We ran DFT-LDA on an AgSr4(010) slab (Fdd2, no. 43) (11.3 Å slab) (remark: doubtful: it includes the strain energy of another functional's geometry) and found that its surface formation energy is 0.51 J m⁻².
When the (11-20) surface of Na4HgP2 (R-3m) (7.5 Å film) is calculated with DFT (PBEsol), the conduction band minimum below the vacuum level is 3.04 eV.
When Mo_Ni in NiSi2 (Fm-3m, no. 225) (site fraction 1/16) is calculated with DFT-LDA (remark: doubtful: it includes the strain energy of another functional's geometry), the ΔE_sub is 1.43 eV.
We ran r2SCAN+D3(BJ) on a nanosheet of MoCu2Cl6 (R-3, no. 148) (1 monolayer) and found that its mean distance to the closest neighbouring atom is 2.232 angstrom, its out-of-plane distance between the outermost atoms is 2.862 angstrom and its unit cell dimension a is 6.228 angstrom.
We ran r2SCAN+D3(BJ) on a RhCaAsF(101) slab (P4/nmm, no. 129) (10.8 Å slab) and found that its work function is 4.04 eV.
We ran HSE06 hybrid DFT on a Zn3SSe2(100) slab (I-4m2, no. 119) (7.8 Å slab) and found that its theoretical smallest valence-to-conduction band gap at the same k-point is 3.026 eV.
When a TaFeSr2O6(010) slab (P21/c, no. 14) (11.2 Å slab) is calculated with TASK (remark: not the ground state), the total magnetic moment per atom is 0.50 Bohr magnetons per atom.
We ran DFT (PBEsol) on Mg3Ca5C16 (Fmmm, no. 69) and found that its directional harmonic mean hole mass ⟨1/mh*⟩⁻¹ is 1.845 m₀.
When the (110) surface of Mn3Fe3Ni4 (P4/mmm) (6.9 Å film) is calculated with r2SCAN meta-GGA (remark: doubtful: it includes the strain energy of another functional's geometry), the surface formation energy is 1.78 J m⁻².
When Va_As (q = 0) in AsP (P3m1, no. 156) (supercell of 36 atoms) is calculated with DFT-LDA, the D(E) averaged from about 0.4 eV below to about 0.4 eV above EF is 0.226 states/eV per atom.
When a Sn4AuSb(001) slab (C2/c, no. 15) (8.8 Å slab) is calculated with PET-OMAD-S (machine-learned potential), the surface formation energy is 0.38 J m⁻².
When Lu_Sr in CuSrAs (I41md, no. 109) (site fraction 1/10) is calculated with HSE06 hybrid DFT, the theoretical widest DOS gap near the Fermi level EF is 0.406 eV and the theoretical HOMO-LUMO energy gap ΔEHL is 0.000 eV.
We ran r2SCAN meta-GGA on an Al4Co3(10-11) slab (R-3m, no. 166) (6.8 Å slab) and found that its work function is 4.06 eV.
When a CoRu2Sc3(010) slab (Cmmm, no. 65) (6.6 Å slab) is calculated with r2SCAN meta-GGA, the D(E) averaged from about 0.2 eV below to about 0.2 eV above EF is 1.100 states/eV per atom.
We ran r2SCAN meta-GGA on N_C (site 3 of 7) in 21R-SiC (with 14.3% nitrogen) and found that its theoretical widest DOS gap near the Fermi level EF is 1.427 eV and its theoretical HOMO-LUMO energy gap ΔEHL is 0.000 eV. In the lab, undoped SiC (21R, R3m) shows a band gap of 2.86 eV (exciton energy gap, at 4.2 or 6 K).
When Zr3HfSe8 (P1, no. 1) is calculated with r2SCAN meta-GGA, the theoretical VBM–CBM gap is 0.93 eV.
When the (100) surface of Sr2GaNbO6 (I4/m) (5.5 Å film) is calculated with r2SCAN meta-GGA, the mean distance to the closest neighbouring atom is 1.986 angstrom, the slab thickness between the outermost nuclei is 4.971 angstrom and the closest atom–atom distance is 1.809 angstrom.
We ran HSE06 hybrid DFT on Hf2Ni2Sn (P42/mnm) (remark: doubtful: it includes the strain energy of another functional's geometry) and found that its E_f is -0.61 eV atom⁻¹.
When Va_Sb (q = 0) in ScSbO4 (P21/c, no. 14) (supercell of 24 atoms) is calculated with PBEsol+SOC (remark: doubtful: the moment doesn't fit the electron count, so bands are partly filled on this k-mesh), the total spin moment per cell is 3.815 μB, the maximum local spin moment is 0.916 μB and the largest orbital moment magnitude on any atom is 0.007 μB.
We ran r2SCAN meta-GGA on a neutral Ir-on-Ga antisite in Hf5IrGa2 (Fmmm) (32-atom cell, from the pure elements) and found that its ΔEf is -0.90 eV.
We ran r2SCAN meta-GGA on Rb_Sr in SnSr2O4 (Cmce, no. 64) (site fraction 1/8) and found that its total spin moment per cell is 1 μB and its maximum local spin moment is 0.567 μB.
When F_N in Nb8N (P42/mnm, no. 136) (site fraction 1/4) is calculated with r2SCAN meta-GGA, the unit cell dimension a is 9.611 angstrom, the c-axis lattice parameter is 3.278 angstrom, the average of the 6 shortest interatomic distances from the doping site is 2.303 angstrom and the relative change in volume per atom is 0.625 %.
When the (10-10) surface of Zr3CuAl3Si2 (P-62m) (11.6 Å film) is calculated with optB88-vdW, the D(E) averaged from about 0.2 eV below to about 0.2 eV above EF is 0.547 states/eV per atom.
We ran vdW-DF3-opt1 on Cr2Mn (P-3m1) and found that its D(E) averaged from about 0.2 eV below to about 0.2 eV above EF is 1.404 states/eV per atom and its Fermi velocity averaged over the Fermi surface is 3.175 10⁵ m/s.